ZnSnO$_{3}$ (zinc tin trioxide), two-dimensional crystal, 2L, parallel, top-layer O over bottom-layer Zn by r2SCAN+D3(BJ) → interlayer binding energy E$_{b}$ of the two sheets 0.542 J/m2
Po$_{3}$Bi$_{2}$, two-dimensional crystal, bilayer, parallel stacking, Po over Po by rev-vdW-DF2 → interlayer binding energy E$_{b}$ of the two sheets 0.218 J/m2
SiP (silicon monophosphide), two-dimensional crystal, bilayer, 180° twist, P on top of Si by PET-OMat-S+D3(BJ) (machine-learned potential) → interlayer binding energy E$_{b}$ of the two sheets 0.388 J/m2
CaMgSbI, two-dimensional crystal, 2L, parallel, top-layer I over bottom-layer Sb by rVV10 → interlayer binding energy E$_{b}$ of the two sheets 0.237 J/m2